First-principles data

MnSbPoO6 (space group Cc) by r2SCAN+U => mean Bader basin volume (Mn) 7.8 Å³, mean Bader basin volume (Sb) 9.0 Å³, mean Bader basin volume (Po) 16.0 Å³, mean Bader basin volume (O) 13.4 Å³
Ba3Ge4Pt4 (space group Immm) by DFT (r2SCAN) => mean Bader basin volume (Ba) 25.2 Å³, mean Bader basin volume (Pt) 26.2 Å³, mean Bader basin volume (Ge) 20.1 Å³
Ba2Pt3O8 (space group C2/m) by DFT (r2SCAN) => mean Bader basin volume (Ba) 26.0 Å³, mean Bader basin volume (Pt) 13.5 Å³, mean Bader basin volume (O) 13.4 Å³
Ca7Mn7O21SrTi (space group P1) by r2SCAN+U => mean Bader basin volume (Sr) 16.1 Å³, mean Bader basin volume (Ca) 11.7 Å³, mean Bader basin volume (Mn) 8.7 Å³, mean Bader basin volume (Ti) 8.1 Å³, mean Bader basin volume (O) 13.2 Å³
Fe3IrNi6 (space group P21/m) by DFT (r2SCAN) => mean Bader basin volume (Fe) 10.5 Å³, mean Bader basin volume (Ni) 11.1 Å³, mean Bader basin volume (Ir) 15.8 Å³
lithium manganate(V) (Li3MnO4) (space group Pmn21) by r2SCAN+U => mean Bader basin volume (Li) 3.0 Å³, mean Bader basin volume (Mn) 7.5 Å³, mean Bader basin volume (O) 16.5 Å³
In4LaMgO8 (space group R3m) by DFT (r2SCAN) => mean Bader basin volume (La) 21.3 Å³, mean Bader basin volume (Mg) 5.0 Å³, mean Bader basin volume (In) 13.8 Å³, mean Bader basin volume (O) 14.7 Å³
AgCdO5Pu (space group C2/c) by r2SCAN+U => mean Bader basin volume (Ag) 19.6 Å³, mean Bader basin volume (Cd) 18.0 Å³, mean Bader basin volume (Pu) 13.3 Å³, mean Bader basin volume (O) 14.6 Å³
Y3Au2 (space group P4/mbm) by DFT (r2SCAN) => mean Bader basin volume (Y) 19.1 Å³, mean Bader basin volume (Au) 34.4 Å³
CsPb2Rb3Zn2 (space group Pm) by DFT (r2SCAN) => mean Bader basin volume (Cs) 44.6 Å³, mean Bader basin volume (Rb) 34.8 Å³, mean Bader basin volume (Zn) 34.0 Å³, mean Bader basin volume (Pb) 58.8 Å³
C12H10CuN4O11 (space group P-1) by r2SCAN+rVV10 => mean Bader basin volume (Cu) 10.4 Å³, mean Bader basin volume (C) 9.2 Å³, mean Bader basin volume (O) 15.7 Å³, mean Bader basin volume (N) 9.3 Å³, mean Bader basin volume (H) 3.8 Å³
Ag2AuGeTe4 (space group I-42m) by r2SCAN+rVV10 => mean Bader basin volume (Ag) 24.6 Å³, mean Bader basin volume (Au) 28.8 Å³, mean Bader basin volume (Ge) 21.3 Å³, mean Bader basin volume (Te) 35.6 Å³